DFT results

formula; space group; method; remark; result
potassium sodium ruthenium oxide (K₂NaRuO₅); P3₁; r2SCAN; the crystal is unstable; energy cost of O₂ loss -0.24 eV per molecule
bismuth chromium tungsten oxide (Bi₄CrWO₁₂); C2; r²SCAN+U; the crystal is unstable; energy cost of O₂ loss -3.84 eV per molecule
rubidium osmium oxide (Rb₂Os₂O₉); P1; r2SCAN; -; "energy cost of O₂ loss 0.85 eV per molecule; first-stage gravimetric O₂ release capacity 2.3 %"